First-principles data

Task: estimate the r2SCAN with spin–orbit coupling result for Na3Y(PO4)2 in C2/m.
Answer: valence-band spin splitting 0.00 meV, valence-band linear Rashba/Dresselhaus spin-splitting coefficient 0.00 eV Å, energy separation of the spin-split conduction bands 0.00 meV and conduction-band spin-splitting coefficient α 0.00 eV Å

Q: What does r2SCAN with spin–orbit coupling give for LiGa(SeO4)2 in C2/m?
A: The valence-band spin splitting is 0.00 meV, the valence-band linear Rashba/Dresselhaus spin-splitting coefficient is 0.00 eV Å, the energy separation of the spin-split conduction bands is 0.00 meV and the conduction-band spin-splitting coefficient α is 0.00 eV Å.

Q: What does r2SCAN with spin–orbit coupling give for K3SiSe3 in C2/m?
A: The valence-band spin splitting is 0.00 meV, the valence-band linear Rashba/Dresselhaus spin-splitting coefficient is 0.00 eV Å, the energy separation of the spin-split conduction bands is 0.00 meV and the conduction-band spin-splitting coefficient α is 0.00 eV Å.

Task: estimate the r2SCAN with spin–orbit coupling result for AlGeF5 in Immm.
Answer: valence-band spin splitting 0.00 meV, valence-band linear Rashba/Dresselhaus spin-splitting coefficient 0.00 eV Å, energy separation of the spin-split conduction bands 0.00 meV and conduction-band spin-splitting coefficient α 0.00 eV Å